DFT results

Crystal	Space group	System	Functional	Remark	Result
wurtzite gallium mononitride	-	(Fe$_{\mathrm{Ga}}$ + V$_{\mathrm{N}}$) complex, charge +1, spin 5/2, about Cs symmetry, nucleus: Ga with 3 N at 1.92 Å, 3.23 Å from the atom with the most spin	PBEsol on HSE06 geometries	the isotropic part lacks core polarization	A$_{iso}$(⁶⁹Ga) 13.8 MHz; b(⁶⁹Ga) (axial hf term, A∥ = a + 2b) 2.08 MHz
elementary step NH$_{2}$* → NH* + H* on the Ru/Si-terminated (110) surface of RuSi in the CsCl structure type	-	-	r²SCAN+rVV10//rev-vdW-DF2	not checked against measurements	reaction energy for separately adsorbed reactants and products -0.07 eV
amorphous In-Ga-Zn oxide (In:Ga:Zn = 5:1:3)	-	O atom (of a hydroxyl; neighbours Zn at 2.01 Å (which has 4 O), In at 2.17 Å (5 O), In at 2.30 Å (6 O); H at 1.002 Å; 1.0 Å from the defect) at interstitial H (charge +1; as a hydroxyl; nearest metals Zn at 2.2 Å, Ga at 2.5 Å, In at 2.7 Å, In at 2.7 Å and In at 2.7 Å)	LAK on r²SCAN geometries	such values missed their lab check; a learned potential made the glass; the structure isn't a minimum in HSE06	NQCC C_Q for ¹⁷O -4.25 MHz; asymmetry parameter of the nuclear quadrupole interaction 0.67
InP	F-43m	under a constant hydrostatic pressure of 4 GPa, in tension along [111], other stresses relaxed, stress and strain counted from the hydrostatic state	r2SCAN	past the first instability in r2SCAN	true stress at 17.5% elongation 17.1 GPa; true stress at 20% elongation 17.6 GPa; true stress at 22.5% elongation 17.2 GPa
reaction C2H2* → 2 CH* on TaSi2(10-12)	-	-	non-spin-polarized r²SCAN+rVV10//rev-vdW-DF2	the same calculation in rev-vdW-DF2 missed its lab check; these minima needn't be the lowest	activation barrier of the forward step, referenced to the local minimum just before the saddle point 0.716 eV; E$_{a}$,rev from the local minimum directly following the TS 1.139 eV
reaction Al(CH3)2(Cp)* → Al(CH3)2* + (Cp)* on Al/Sc-terminated Al3Sc(111)	-	-	rev-vdW-DF2	-	transition-state Al–C bond length for the bond being broken 2.56 Å; magnitude of the imaginary vibrational wavenumber at the saddle point, slab kept rigid 90 1/cm; net Bader charge on the adsorbate in the activated complex -0.56 e; ΔZPE‡ (forward) 0.00 eV
In-Ga-O in the amorphous phase (In:Ga at. ratio 1:2)	-	O atom (neighbours Ga at 1.85 Å (which has 4 O), Ga at 1.98 Å (5 O), In at 2.13 Å (5 O); 3.13 Å from the defect) at an O vacancy (charge 0; the missing O was bonded to 4 In; nearest metals In at 1.9 Å, In at 2.1 Å, In at 2.2 Å, Ga at 3.3 Å and In at 3.6 Å)	HSE06 on r²SCAN geometries	such values missed their lab check; a learned potential made the glass	NQCC C_Q for ¹⁷O 3.67 MHz; asymmetry parameter of the nuclear quadrupole interaction 0.19
2×2 adatom structure of clean Si(111)	-	reaction BH3(g) → BH2* + H* (dissociative adsorption; BH2 goes to the Si rest atom and H to the Si adatom) at an adatom and the nearest rest atom (bare Si and bare Si), surface supercell of 1.54 nm²	HSE06-D3(BJ)//r²SCAN+rVV10	not checked against measurements	adsorption energy before reaction (negative if bound) -1.61 eV; reaction energy from separated reactants to product -1.81 eV
(Y, F) co-doped rutile TiO$_{2}$ with 1 Y replacing Ti and 1 F replacing O in 8 formula units	-	lowest-energy configuration in the search, zero-stress geometry, symmetry Cm, a ≤ b along the parent rutile axes	PBEsol on r²SCAN+rVV10 geometries	not checked against measurements	average a-axis dynamical effective charge of oxygen -2.83 e; average Born effective charge of O along the b axis -2.83 e; mean Z*$_{cc}$(O) -3.30 e; average a-axis dynamical effective charge of fluorine -1.55 e; average Born effective charge of F along the b axis -1.55 e; mean Z*$_{cc}$(F) -2.00 e
tetragonal (P42/nmc) ZrO2 with La on 12.5% of the cation sites and compensating vacancies on 3.12% of the O sites, with the dopants clustered on neighbouring sites	-	variable-cell relaxation to zero stress, Zr$_{28}$La$_{4}$O$_{62}$ supercell	r²SCAN+rVV10	the tetragonal cell is distorted, and is tetragonal only on average; the atoms moved further after the cell was relaxed, which leaves some stress	ECN of La 7.4; mean bond length at La sites 2.425 Å; ECN of Zr 6.5; mean bond length at Zr sites 2.147 Å; ECN of O 3.3; mean bond length at O sites 2.165 Å
bimolecular gas-phase O-transfer step from MoI$_{4}$ + N$_{2}$O to MoOI$_{4}$ + N$_{2}$	-	-	transition-state theory with Eckart tunneling on PBE0-D3(BJ)//ωB97X-D3(BJ)	the same calculation in ωB97M-V missed its lab check on rates; spin-contaminated; needs a change of spin, so may be far slower; a path in another spin may be far faster	log10 of the high-pressure-limit rate constant (cm³ molecule⁻¹ s⁻¹) for the singlet pathway at 100 °C -32.1; log10 of the high-pressure-limit rate constant (cm³ molecule⁻¹ s⁻¹) for the singlet pathway at 200 °C -28.3; log10 of the high-pressure-limit rate constant (cm³ molecule⁻¹ s⁻¹) for the singlet pathway at 300 °C -25.6; log10 of the high-pressure-limit rate constant (cm³ molecule⁻¹ s⁻¹) for the singlet pathway at 400 °C -23.7
pristine Co(0001)	-	MoOCl4 adsorbed, supercell area of 0.84 nm²	transition-state theory on r²SCAN+rVV10	the adsorbed molecule has a nearly broken bond	Arrhenius activation energy E$_{a}$,des for desorption of the intact molecule, T = 250 °C 4.27 eV; log10 of the desorption prefactor of the molecularly adsorbed species in s⁻¹ at 250 °C 17.1; log10(k$_{des}$/s⁻¹) for molecular desorption at 150 °C -33.8; log10(k$_{des}$/s⁻¹) for molecular desorption at 250 °C -24.0; log10(k$_{des}$/s⁻¹) for molecular desorption at 350 °C -17.4; log10(k$_{des}$/s⁻¹) for molecular desorption at 450 °C -12.7
a-Si$_{3}$N$_{4}$ with 4.3 NH$_{2}$/nm² and 4.3 NH/nm²	-	reaction [C2H2N3]* + Mo(CO)6 → [C2H2N3]Mo(CO)5* + CO at a full inhibitor layer of 1,2,4-triazole (bound by triazole + NH2* → C2H2N3* + NH3; 3.4 per nm²), 1.16 nm² supercell, gas pressure 10 Pa	transition-state theory on optB88-vdW//r²SCAN+rVV10	not checked against measurements; its edge-sharing tetrahedra may be unusually reactive; one patch of a glass that a learned potential made; the slab has a lower form; with estimated vibrations	k$_{B}$ T² d ln k/dT for the reaction from the adsorbed state at 250 °C 1.25 eV; log10(k/s⁻¹) from the adsorbed state at 250 °C 0.9; log10 of the rate constant of the reverse reaction in s⁻¹ at 250 °C 6.1; base-10 logarithm of the reactive sticking coefficient, 250 °C -8.9
aqueous cleavage of the In-O bond of In(OH)2(H2O)-OGa(OH)2(H2O) (a cluster model of an oxide of In, Ga, Zn or Sn, such as IGZO or ITO) by F⁻	-	explicit solvation by 3 further H2O, 1 mol dm⁻³ etchant, mechanism in which the metal first coordinates the new ligand	LC-ωPBE-D3(BJ)/SMD//B3LYP-D4	this method missed its lab check; the metal has fewer neighbors than in many solids, so may react far more easily than its film; the metal may hold too few waters; ωB97M-V's barriers on metals are below measured ones; forms with a further bridge, which can be much lower, were left out	Gibbs free energy of activation ΔG‡ at 25 °C for the greatest climb from the reactants or any previously reached minimum 30.3 kJ mol⁻¹; log10 of the reaction rate per bond in 1/s from the Eyring equation at 25 °C with 1 M etchant 7.5
monoclinic ZrO2	P21/c	vacancy of O next to a vacancy of O, in its lowest form at each charge	HSE06	the supercell may bias an open shell's anisotropy; not checked against measurements	lowest of the three principal elastic dipole components, charge -1, Fermi level pinned to the VBM (positive = lattice dilation) -7.0 eV; elastic dipole tensor, middle principal component, q = -1, E$_{F}$ at VBM, positive if the defect expands the lattice -2.7 eV; highest elastic dipole principal value for the defect with charge -1, Fermi level at the top of the valence band (expansion positive) 4.0 eV
layered hexagonal phase of GaN containing zinc at 25% and hafnium at 25% of the cation sites, constrained to stay flat	-	fully relaxed, single Ga$_{24}$Zn$_{12}$Hf$_{12}$N$_{48}$ SQS	r2SCAN	not checked against measurements	relative energy with respect to the wurtzite phase 201.0 meV per formula unit
defect-free freestanding 1H-WS$_{2}$ monolayer with one Ne atom on it	-	physisorbed	HSE06-D3(BJ) on r²SCAN+rVV10 geometries	-	calculated HOMO–LUMO gap at the Γ point in a periodic sheet of 81 atoms 2.32 eV
a-HfO$_{2}$ with an OH site density of 6.7 sites/nm²	-	H2 adsorbed on a full inhibitor layer of butanethiol (bound by BuSH + OH* → C4H9S* + H2O; 3.3 per nm²), supercell area of 1.19 nm²	rev-vdW-DF2//r²SCAN+rVV10	r2SCAN+rVV10 missed its lab check on layers' densities and losses; one patch of a glass that a learned potential made	molecular adsorption energy (negative if bound) -0.03 eV
single Br atom on free-standing single-layer 1H-WS$_{2}$ with a monovacancy in the upper S plane	-	-	transition-state theory on rev-vdW-DF2 on r²SCAN+rVV10 geometries	not checked against measurements; bonds of the sheet break open; the atom probably desorbs more easily than it passes; rough, by a factor of ten or more; no tunnelling	log10 of the rate of crossing the barrier through the sheet in s⁻¹ (from where it lands from above, 25 °C) -127.5; log10 of the rate of crossing the barrier through the sheet in s⁻¹ (from where it lands from above, 400 °C) -49.7
a-Al$_{2}$O$_{3}$-coated a-InGaZnO$_{4}$	-	Zn atom (bonded to 4 O at 1.91 to 2.21 Å; 3.9 Å from the defect's centre; 1.8 Å into the amorphous InGaZnO4 from the interface) at an O vacancy with added 2 H (charge +4; 1.8 Å into the amorphous InGaZnO4 from the interface) in a stack	PBEsol ΔSCF on HSE06 geometries	atoms' shifts narrowly missed their lab check; one small model of the interface; includes a wider rearrangement of the stack; atoms move off their sites; the passivant doesn't stay bonded at the defect; the defect has rebonded away from its first site	Zn 2p core-level shift (CLS) referenced to the same atom in the defect-free cell 0.76 eV; Zn 2p initial-state shift referenced to the same atom without the defect 0.77 eV; final-state contribution to the Zn 2p core-level shift relative to the same atom without the defect -0.01 eV
dissociation of adsorbed MoOBr$_{2}$ into adsorbed MoBr$_{2}$ and O on Mo(321)	-	-	rev-vdW-DF2	further bonds break past the saddle	transition-state Mo–O bond length for the bond being broken 2.52 Å; magnitude of the imaginary vibrational wavenumber at the saddle point, slab kept rigid 128 1/cm; net Bader charge on the adsorbate in the activated complex -1.69 e; ΔZPE‡ (forward) -0.02 eV
Al$_{2}$O$_{3}$ in the amorphous state	-	reaction Al-O + H2O → Al-OH + H-O of one molecule with one Al-O bond, lowest located in a site search for this bond type	rev-vdW-DF2 on r²SCAN+rVV10 geometries	the same calculation in r2SCAN+rVV10 missed its lab check on reaction energies; a learned potential made the glass; the search is unsure in glasses with a metal; the attacked bond doesn't fully break; includes a lasting rearrangement of the glass	ΔE$_{r}$ with respect to the isolated gas molecule and the empty glass host (exothermic if < 0) -0.57 eV
B_Ta defect 4.6 Å below the Ta(110) surface	-	-	RPBE on rescaled rev-vdW-DF2 geometries	the same calculation in rev-vdW-DF2 missed its lab check on pure metals	formation energy of substitutional B at the Ta site relative to BH$_{3}$(g) − 3/2 H$_{2}$(g) and Ta(s) 0.94 eV
a-TiO$_{2}$ with an OH site density of 4.1 sites/nm²	-	MoO2Cl2 adsorbed on a full inhibitor layer of butylphosphonic acid (bound by BuPO3H2 + OH* → PC4H10O3* + H2O; 3.4 per nm²), supercell area of 1.46 nm²	HSE06-D3(BJ)//r²SCAN+rVV10	not checked against measurements; one patch of a glass that a learned potential made	molecular adsorption energy (negative if bound) -0.75 eV